Simulation summary

CoNiSi(001) surface (Pnma, No. 62), top layer Ni, then Si by r²SCAN -> surface energy γ 2.23 J/m2
Ag6SiO4(SeO4) (I4_1/amd, No. 141), v_Ag center, 8e (0, 0.25, 0.11), μ_i from equilibrium with the host's decomposition phases by r2SCAN with HSE06 band edges -> E_f(q = 0, E_F = E_VBM) 1.38 eV, E_f(q = -1, E_F = E_VBM) 1.44 eV
hafnon (hafnium silicate), nearest-neighbor Al_Si–P_Si pair by PBE0 (remark: Al_Si–P_Si(-2) has rearranged away from the named sites) -> (0/2-) level relative to the valence band maximum 6.36 eV
LiZr2(AsO4)3(10-14) surface (R-3c, No. 167), top layer O, then ZrO by r²SCAN -> surface energy γ 0.78 J/m2